With DD-PBE0 on HSE06 geometries, we obtain for the N–vacancy complex (N_O–V_Zn) in monoclinic ZnGaInO4 (P2/m, monoclinic) (Ga and Zn ordered in rows, charge -2, spin 1/2, on the O site with 2 Ga and 2 Zn at a mean 2.03 Å, about Cs symmetry, nucleus: Ga with 4 O at 1.89 to 2.05 Å and 1 N at 1.90 Å, 1.9 Å from the atom with the most spin, mean of 2 alike) (remark: the isotropic part lacks core polarization) an isotropic hf interaction constant a of ⁶⁹Ga of -137 MHz and a ⁶⁹Ga anisotropic hyperfine parameter b (A∥ = a + 2b) of 1.89 MHz.

With r2SCAN on HSE06 geometries, we obtain for a vacancy of Ga next to interstitial F in wurtzite GaN (P63mc) (charge +1, spin 3/2, about C3v symmetry, nucleus: Ga with 4 N at 1.94 to 1.96 Å, 4.71 Å from the atom with the most spin, mean of 6 alike) (remark: a state with opposed spins is lower; the ground state is unsure; the isotropic part lacks core polarization; in a test radical the isotropic part was over 25% off the all-electron value) an isotropic hf interaction constant a of ⁶⁹Ga of 1.90 MHz and a ⁶⁹Ga anisotropic hyperfine parameter b (A∥ = a + 2b) of 0.81 MHz.

Calculations on the C–H complex (C_O–H_i) in beta-Ga2O3 (C2/m, monoclinic) (charge 0, spin 1/2, on the O site with 3 Ga at a mean 1.91 Å, about Cs symmetry, nucleus: Ga with 5 O at 1.94 to 2.08 Å and 1 C at 2.09 Å, 2.09 Å from the atom with the most spin, mean of 2 alike) with HSE06 (remark: this charge is never the stable one; the isotropic part lacks core polarization) yield an isotropic hf interaction constant a of ⁶⁹Ga of 191 MHz and a ⁶⁹Ga anisotropic hyperfine parameter b (A∥ = a + 2b) of 25.9 MHz.

With HSE06, we obtain for a vacancy of As next to a vacancy of Ga in zinc-blende GaAs (F-43m) (charge +1, spin 1/2, about Cs symmetry, nucleus: Ga with 4 As at 2.44 to 2.50 Å, 5.91 Å from the atom with the most spin, mean of 2 alike) (remark: sensitive to the k-mesh; the isotropic part lacks core polarization) an isotropic hf interaction constant a of ⁶⁹Ga of 46.5 MHz and a ⁶⁹Ga anisotropic hyperfine parameter b (A∥ = a + 2b) of 6.93 MHz.